{"compound": "α-cristobalite SiO2(101) slab with single (Q3) silanols at a coverage of 4.9 nm⁻²", "system": "N atom (in a molecule with no bond to the surface; bonded to 2 H and C; accepting an H bond from O, donating an H bond to O) of intact adsorbed aniline, coverage 0.61 per nm²", "method": "HSE06 ΔSCF on r²SCAN+rVV10 geometries", "remark": "its lab check passed, but had no case like this", "nitrogen 1s ionisation energy referred to the adsorbate-free surface's vacuum level after calibration against a single measured line [eV]": 405.30}
{"compound": "p(2×2)-O/Ir(111) (0.25 ML, fcc hollow)", "system": "N atom (bonded to 3 C, and to Ir of the surface) of intact adsorbed NMe3, coverage 0.98 per nm²", "method": "r²SCAN ΔSCF on r²SCAN+rVV10 geometries", "remark": "its lab check passed, but had no case like this", "BE(N 1s) relative to the Fermi edge with single-line experimental calibration [eV]": 399.74}
{"compound": "bare Si(100), with buckled dimers (p(2×2))", "system": "N atom (bonded to H and 2 C, and to Si of the surface) of intact adsorbed HNMe2, coverage 0.85 per nm²", "method": "PBEsol ΔSCF on r²SCAN+rVV10 geometries", "nitrogen 1s ionisation energy referred to the adsorbate-free surface's vacuum level after calibration against a single measured line [eV]": 406.31}
{"compound": "Ru(0001) slab with an ordered (2×2) overlayer of O adatoms in threefold hcp positions (¼ monolayer)", "system": "N atom (in C6H18N3Sn; bonded to 2 C and Sn; N-C 1.41 to 1.45 Å, N-Sn 2.12 Å) of reacted Sn(NMe2)4 (split into C6H18N3Sn (on Ru) and C2H6N (on Ru)), coverage 0.99 per nm²", "method": "RPBE ΔSCF on r²SCAN+rVV10 geometries", "remark": "its lab check passed, but had no case like this; other products may be lower", "BE(N 1s) relative to the Fermi edge with single-line experimental calibration [eV]": 397.59}
{"compound": "β-Si3N4(0001) (6.0 NH2/nm², 6.0 NH/nm²)", "system": "N atom (in C6H23HfN6Ti; bonded to 2 H and Hf; accepting an H bond from N) of the adsorbed product of the step Hf-N-H* + Ti(NMe2)4 → Hf-N-Ti(NMe2)3* + HNMe2 (earlier: HfCl4 binds at N-H and loses Cl as HCl, then NH3 replaces the grafted group's Cl with NH2, releasing HCl (three times)), coverage 0.67 per nm²", "method": "HSE06 ΔSCF on r²SCAN+rVV10 geometries", "remark": "its lab check passed, but had no case like this; the product may have lower forms", "nitrogen 1s ionisation energy referred to the adsorbate-free surface's vacuum level after calibration against a single measured line [eV]": 400.87, "ΔBE(N 1s) vs. the substrate peak [eV]": 0.43}
{"compound": "amorphous InGaZnO4 bearing 6.9 OH groups per square nanometer", "system": "N atom (in C6H17N2OZr; bonded to 2 C and Zr) of the adsorbed product of the step O-Zr(NEtMe)3* + H2O → O-Zr(NEtMe)2(OH)* + HNEtMe (earlier: Zr(NEtMe)4 binds at O-H and loses NEtMe as HNEtMe), coverage 0.86 per nm²", "method": "PBEsol ΔSCF on r²SCAN+rVV10 geometries", "remark": "its lab check passed, but had no case like this; one small patch, and a learned potential made the glass; the surface is metastable, as it has a lower form; the product may have lower forms", "nitrogen 1s ionisation energy referred to the adsorbate-free surface's vacuum level after calibration against a single measured line [eV]": 402.73}
{"compound": "bare TiSi2 (001) substrate (C54 phase)", "system": "N atom (in C4H10N; bonded to 2 C, and to Si and Ti of the surface) of reacted Ta(NtBu)(NEt2)3 (split into C12H29N3Ta (on Si and Ti) and C4H10N (on Si and Ti)), coverage 0.64 per nm²", "method": "PBEsol ΔSCF on r²SCAN+rVV10 geometries", "remark": "its lab check passed, but had no case like this; the thin slab distorts; the surface is metastable, as it has a lower form; other products may be lower", "BE(N 1s) relative to the Fermi edge with single-line experimental calibration [eV]": 398.77}
{"compound": "clean Rh(111) surface", "system": "N atom (bonded to 2 H and C, and to Rh of the surface) of intact adsorbed MeNH2, coverage 1.01 per nm²", "method": "r²SCAN ΔSCF on r²SCAN+rVV10 geometries", "remark": "its lab check passed, but had no case like this", "BE(N 1s) relative to the Fermi edge with single-line experimental calibration [eV]": 399.90}
{"compound": "clean AlN(10-10)", "system": "surface N atom (bonded to 2 Al, and to Mo of the adsorbate; 0.2 Å above the adsorbate-free surface's top heavy atom) beside reacted MoO2Cl2 (split into ClMoO2 (on Al and N) and Cl (on Al)), coverage 1.08 per nm²", "method": "PBEsol ΔSCF on r²SCAN+rVV10 geometries", "remark": "its lab check passed, but had no case like this; other products may be lower", "nitrogen 1s ionisation energy referred to the adsorbate-free surface's vacuum level after calibration against a single measured line [eV]": 401.66, "ΔBE(N 1s) vs. the substrate peak [eV]": 0.30}
{"compound": "amorphous Al2O3 with 7.2 OH per nm²", "system": "N atom (bonded to H and 2 C) of intact adsorbed imidazole, coverage 0.90 per nm²", "method": "HSE06 ΔSCF on r²SCAN+rVV10 geometries", "remark": "one small patch, and a learned potential made the glass; the surface is metastable, as it has a lower form", "nitrogen 1s ionisation energy referred to the adsorbate-free surface's vacuum level after calibration against a single measured line [eV]": 407.47}
{"compound": "TiN(001)/a-Al2O3/TiN(001) MIM structure with 5.2 added oxygen atoms per nm²", "system": "N atom (bonded to 5 Ti at 2.07 to 2.20 Å; in the electrode's outer plane) in a stack", "method": "r²SCAN ΔSCF", "remark": "atoms' shifts narrowly missed their lab check; one small model of the interface; the stack has a lower, rebuilt form", "N 1s XPS peak position in binding energy (E_F = 0, calibrated to one measured peak) [eV]": 396.43, "N 1s core-level shift (CLS) with respect to the mean line inside the electrode [eV]": -0.86}
{"compound": "clean TiN(100)", "system": "surface N atom (bonded to 5 Ti, and to In of the adsorbate; level with the adsorbate-free surface's top heavy atom) beside intact adsorbed InMe3, coverage 0.86 per nm²", "method": "PBEsol ΔSCF on r²SCAN+rVV10 geometries", "remark": "its lab check passed, but had no case like this", "BE(N 1s) relative to the Fermi edge with single-line experimental calibration [eV]": 397.31, "ΔBE(N 1s) vs. the substrate peak [eV]": -0.12}
{"compound": "gaseous tetrakis(isocyanato)silane (Si(NCO)4)", "system": "N atom (bonded to C and Si; one of 4 alike), isolated molecule", "method": "PBEsol ΔSCF on r²SCAN+rVV10 geometries", "N 1s XPS binding energy on the vacuum scale with single-line experimental calibration [eV]": 406.05, "ΔBE(N 1s) vs. gas-phase NH3 (reference N bonded to 3 H) [eV]": 0.53}
{"compound": "clean W(110) surface", "system": "N atom (in C6H17N3Si; bonded to 2 C and Si) of reacted SiH(NMe2)3 (split into C6H18N3Si (on W) and H (on W)), coverage 0.88 per nm²", "method": "RPBE ΔSCF on r²SCAN+rVV10 geometries", "remark": "its lab check passed, but had no case like this; other products may be lower; the hole is probably overscreened in this small cell", "BE(N 1s) relative to the Fermi edge with single-line experimental calibration [eV]": 398.54}
{"compound": "TaN(001)/a-HfO2/TaN(001) MIM structure with 4.8 added oxygen atoms per nm²", "system": "N atom (bonded to 2 Ta at 1.98 to 2.04 Å and 1 Hf at 2.08 Å; 1.2 Å from the defect's centre; 1.5 Å into the amorphous HfO2 from the electrode's outer plane) at an O vacancy (2.0 Å into the amorphous HfO2 from the electrode's outer plane) in a stack", "method": "LAK ΔSCF on r²SCAN geometries", "remark": "atoms' shifts narrowly missed their lab check; one small model of the interface; the stack has a lower, rebuilt form; includes a wider rearrangement of the stack; atoms move off their sites; a lower structure may be missing", "N 1s XPS peak position in binding energy (E_F = 0, calibrated to one measured peak) [eV]": 396.12, "N 1s binding energy shift with respect to the average peak position within the electrode without the defect [eV]": -1.85}
{"compound": "fully strained Al0.5Ga0.5N epilayer on GaN(0001)", "system": "mean line of the regular N atoms inside the GaN in a stack", "method": "r²SCAN ΔSCF on HSE06 geometries", "remark": "one small model of the interface; the alloy is an ordered stand-in", "nitrogen 1s core-electron binding energy (ref. GaN VBM, single-line experimental calibration) [eV]": 395.70}
{"compound": "clean NiAl(110)", "system": "N atom (bonded to H, and to 2 Al and Ni of the surface) of intact adsorbed NH, coverage 1.08 per nm²", "method": "RPBE ΔSCF on r²SCAN+rVV10 geometries", "remark": "its lab check passed, but had no case like this", "BE(N 1s) relative to the Fermi edge with single-line experimental calibration [eV]": 396.84}
{"compound": "clean Co(0001) surface", "system": "N atom (in C6H15NSi; bonded to 2 C and Si) of reacted SiH3(NiPr2) (split into C6H15NSi (on Co) and 2 × H (on Co)), coverage 1.19 per nm²", "method": "RPBE ΔSCF on r²SCAN+rVV10 geometries", "remark": "its lab check passed, but had no case like this; other products may be lower; the hole is probably overscreened in this small cell", "BE(N 1s) relative to the Fermi edge with single-line experimental calibration [eV]": 398.31}
{"compound": "amorphous HfO2 bearing 6.7 OH groups per square nanometer", "system": "N atom (bonded to 2 H and N, and to Hf of the surface) of intact adsorbed N2H4, coverage 0.84 per nm²", "method": "r²SCAN ΔSCF on r²SCAN+rVV10 geometries", "remark": "its lab check passed, but had no case like this; one small patch, and a learned potential made the glass", "nitrogen 1s ionisation energy referred to the adsorbate-free surface's vacuum level after calibration against a single measured line [eV]": 405.92}
{"compound": "clean Cu(111) surface", "system": "N atom (bonded to H, and to 3 Cu of the surface) of intact adsorbed NH, coverage 1.14 per nm²", "method": "r²SCAN ΔSCF on r²SCAN+rVV10 geometries", "BE(N 1s) relative to the Fermi edge with single-line experimental calibration [eV]": 396.33}
{"compound": "clean GaN(10-10)", "system": "surface N atom (bonded to 3 Ga, and to Si of the adsorbate; 0.1 Å above the adsorbate-free surface's top heavy atom) beside reacted SiH2Cl2 (split into ClH2Si (on Ga and N) and Cl (on Ga)), coverage 1.01 per nm²", "method": "HSE06 ΔSCF on r²SCAN+rVV10 geometries", "remark": "its lab check passed, but had no case like this; other products may be lower", "nitrogen 1s ionisation energy referred to the adsorbate-free surface's vacuum level after calibration against a single measured line [eV]": 402.63, "ΔBE(N 1s) vs. the substrate peak [eV]": 0.84}
{"compound": "bare Mo(110)", "system": "N atom (bonded to 2 H, and to 2 Mo of the surface) of intact adsorbed NH2, coverage 0.89 per nm²", "method": "r²SCAN ΔSCF on r²SCAN+rVV10 geometries", "BE(N 1s) relative to the Fermi edge with single-line experimental calibration [eV]": 397.99}
{"compound": "TaN(001)/a-Al2O3/TaN(001) MIM structure with 4.8 added oxygen atoms per nm²", "system": "N atom (bonded to 5 Ta at 2.06 to 2.26 Å; in the electrode's outer plane) in a stack", "method": "LAK ΔSCF on r²SCAN geometries", "remark": "atoms' shifts narrowly missed their lab check; one small model of the interface; the stack has a lower, rebuilt form", "N 1s XPS peak position in binding energy (E_F = 0, calibrated to one measured peak) [eV]": 397.97, "N 1s core-level shift (CLS) with respect to the mean line inside the electrode [eV]": -0.13}
{"compound": "bare CoSi2(111), ending in a Si-Co-Si trilayer", "system": "N atom (bonded to 2 Si and 2 Co of the surface) of reacted NF3 (split into N (on Co and Si) and 3 × F (on Si)), coverage 0.91 per nm²", "method": "r²SCAN ΔSCF on r²SCAN+rVV10 geometries", "remark": "its lab check passed, but had no case like this; other products may be lower", "BE(N 1s) relative to the Fermi edge with single-line experimental calibration [eV]": 396.78}